formula; space group; system; expt.; theory; remark; result
MgScRu; P-62m, No. 189; -; -; HSE; doubtful; density of states within about 0.2 eV of the Fermi level 0.389 states/eV per atom
Ta3Au; Cmmm; -; -; GGA-PBEsol; -; "density of states within about 0.2 eV of the Fermi level 0.757 states/eV per atom; mean Fermi velocity 4.085 10⁵ m/s; Drude plasma energy (mean over directions) 5.437 eV; resistivity times mean free path, ρλ (mean over directions) 9.397 10⁻¹⁶ Ω m²"
CaPdAlSi2; I-4m2; +3.6% biaxial strain in the (100) plane; -; r²SCAN; -; "density of states within about 0.2 eV of the Fermi level 0.204 states/eV per atom; energy relative to the unstrained cell 27.68 meV/atom; mean in-plane stress, positive in tension 6.697 GPa"
SrLa2Hg3; P4/mmm, No. 123; +4.5% shear strain between [100] and [001]; -; r²SCAN; -; "density of states within about 0.2 eV of the Fermi level 0.918 states/eV per atom; energy relative to the unstrained cell 4.213 meV/atom; shear stress 1.022 GPa"
BaLaRh2Ge2; P4mm, No. 99; -; -; r²SCAN; -; "density of states within about 0.2 eV of the Fermi level 0.595 states/eV per atom; Drude plasma energy (mean over directions) 2.377 eV; Drude plasma energy (in the basal plane) 2.638 eV; Drude plasma energy (along c) 1.744 eV; resistivity times mean free path, ρλ (mean over directions) 29.39 10⁻¹⁶ Ω m²; resistivity times mean free path, ρλ (in the basal plane) 23.78 10⁻¹⁶ Ω m²"
Ir2CuAl; Fm-3m; -; -; LAK; -; "density of states within about 0.2 eV of the Fermi level 0.877 states/eV per atom; mean Fermi velocity 4.212 10⁵ m/s"
Sc2ZrIn; P4/mmm, No. 123; +2% biaxial strain in the (001) plane, other dimensions held; -; r²SCAN+D3(BJ)-ATM; -; "density of states within about 0.2 eV of the Fermi level 0.883 states/eV per atom; mean Fermi velocity 3.287 10⁵ m/s; energy relative to the unstrained cell 9.250 meV/atom; mean in-plane stress, positive in tension 3.118 GPa"
SrPtAl2Si; I4mm; -; -; GGA-PBEsol; -; "density of states within about 0.2 eV of the Fermi level 0.382 states/eV per atom; shear modulus (Hill average) 49.68 GPa; Young's modulus (Hill average) 126.5 GPa; elastic constant C11 144.6 GPa; elastic constant C12 52.25 GPa; elastic constant C13 71.41 GPa"
Mg2ScPd3; P4/mmm; -; -; GGA-PBEsol; -; "density of states within about 0.2 eV of the Fermi level 0.459 states/eV per atom; Drude plasma energy (mean over directions) 6.232 eV; Drude plasma energy (in the basal plane) 5.979 eV; Drude plasma energy (along c) 6.710 eV; resistivity times mean free path, ρλ (mean over directions) 9.526 10⁻¹⁶ Ω m²; resistivity times mean free path, ρλ (in the basal plane) 10.74 10⁻¹⁶ Ω m²"
Mo2Si; P4/nmm, No. 129; on the lattice of Ti2Si; -; BEEF-vdW; -; density of states within about 0.2 eV of the Fermi level 0.763 states/eV per atom
TiW3CN3; Amm2, No. 38; -; -; GGA-PBEsol; -; "density of states within about 0.2 eV of the Fermi level 0.301 states/eV per atom; shear modulus (Hill average) 250.2 GPa; Young's modulus (Hill average) 614.8 GPa; Poisson's ratio (Hill average) 0.229; longitudinal speed of sound in a polycrystal 7.220 km/s; transverse speed of sound in a polycrystal 4.282 km/s"
CoPt; Pmma; -; CoPt (CuAuI type, P4/mmm): ordered moment 1.6 μB (for Co, ordered); GGA-PBEsol; -; "density of states within about 0.2 eV of the Fermi level 1.024 states/eV per atom; mean Fermi velocity 3.184 10⁵ m/s; spin polarisation near the Fermi level -59.71 %; largest spin moment on one atom 1.916 μB"
LaNiO3; R-3c, No. 167; -; -; HSE; -; density of states within about 0.2 eV of the Fermi level 0.233 states/eV per atom
CuInSn; Ima2, No. 46; -; -; GGA-PBEsol; -; density of states within about 0.2 eV of the Fermi level 0.372 states/eV per atom
Ti2InN; R3m, No. 160; -; -; LAK; -; "density of states within about 0.2 eV of the Fermi level 0.526 states/eV per atom; mean Fermi velocity 3.144 10⁵ m/s"
L12 MnNi3; Pm-3m; -1.6% biaxial strain in the (001) plane; unstrained MnNi3 (Pm-3m): ordered moment 3.15 μB (for Mn, atomically ordered alloy, approximate value); rSCAN; -; "density of states within about 0.2 eV of the Fermi level 0.502 states/eV per atom; mean Fermi velocity 4.526 10⁵ m/s; spin polarisation near the Fermi level -25.81 %; largest spin moment on one atom 3.590 μB"